Simulation summary

Within HSE06 hybrid DFT, Hg3Re2O8S2 (Cmce) is found to have a total magnetic moment per atom of 0.00 Bohr magnetons per atom.
Ti3Cr3Si2B (P-62m) was studied in r2SCAN meta-GGA, where its total magnetic moment per atom equals 0.50 Bohr magnetons per atom.
Within r2SCAN meta-GGA, intermetallic NbAl4 (I4/m) is found to have a total magnetic moment per atom of 0.00 Bohr magnetons per atom.
Within DFT (PBE), the titanium nickel boride Ti3NiB2 (Pmmm) is found to have a total magnetic moment per atom of 0.00 Bohr magnetons per atom.
intermetallic Pt7Ga3 (C2/m) was studied in DFT (PBE), where its total magnetic moment per atom equals 0.00 Bohr magnetons per atom.
the scandium niobium oxide ScNbO4 (I-4m2) was studied in r2SCAN meta-GGA, where its total magnetic moment per atom equals 0.00 Bohr magnetons per atom.
Within r2SCAN meta-GGA, RbCo4O8 (P63/mmc) (remark: the magnetic order is undecided) is found to have a total magnetic moment per atom of 0.08 Bohr magnetons per atom.
Within r2SCAN+U, PbMnO3 (R-3) is found to have a total magnetic moment per atom of 0.00 Bohr magnetons per atom.